Simulation summary

Task: estimate the r2SCAN+rVV10 result for the (110) surface plane of BiNbO₄ (bismuth niobium oxide) [Pbcn].
Answer: valence band maximum below the vacuum level 6.03 eV

Task: estimate the r2SCAN+rVV10 result for the O₈RbS₂Sc(0001) surface [P3̄m1].
Answer: valence band maximum below the vacuum level 6.06 eV

Task: estimate the r2SCAN+rVV10 result for the Sb₃Se₄(201) surface [C2/m].
Answer: valence band maximum below the vacuum level 4.86 eV

Q: What does r2SCAN+rVV10 give for the (0001) surface of PbTiO3 [R-3]?
A: The valence band maximum below the vacuum level is 4.74 eV.
In the lab, PbTiO3 (P4mm) shows an ionisation energy of 6.9 eV (valence band maximum relative to vacuum).

Task: estimate the r2SCAN meta-GGA result for the (11-20) surface of ZnS [R3m].
Answer: valence band maximum below the vacuum level 6.39 eV
As measured, ZnS (phase not stated) has an ionisation energy of 7.5 eV.

Task: estimate the r2SCAN meta-GGA result for the Ge₂MgNiO₆(110) surface [C2/c].
Answer: valence band maximum below the vacuum level 6.55 eV

Task: estimate the r2SCAN meta-GGA result for the (010) surface of CaNb2O6 [Pbcn].
Answer: valence band maximum below the vacuum level 7.63 eV

Task: estimate the r2SCAN meta-GGA result for the (111) surface plane of SnS₂ (tin sulfide) [Fd3̄m].
Answer: valence band maximum below the vacuum level 6.02 eV
In the lab, SnS2 (P-3m1) shows an ionisation energy of 6.44 eV (single crystal, 300 K, slight surface contamination, possible band bending, XPS).